Simulation summary

compound & case & functional & remark & apparent activation barrier, referenced to the gas-phase reactant [eV] & change in transition-state energy from the clean surface, with both energies relative to the gas [eV] \\
\hline
the reaction RhF6* → RhF5* + F* on Rh(111) precovered with 11.9 Al per nm² & 1.01 nm² cell & r2SCAN+rVV10//rev-vdW-DF2 & the same calculation in rev-vdW-DF2 missed its lab check on clean surfaces' barriers; the search may have missed a lower arrangement of the layer; the slab's lower magnetic state isn't used; further bonds break past the saddle & -9.34 & -4.69 \\